Calculated properties

In2AlP2Sb in Imm2 | MACE-MPA-0 (machine-learned potential) | shear modulus (Hill average) 26.94 GPa | Young's modulus (Hill average) 70.63 GPa
L12 NbRu3 in Pm-3m, neutral H interstitial, 32-atom cell | DFT-PBE | largest shift of a host atom 0.035 Å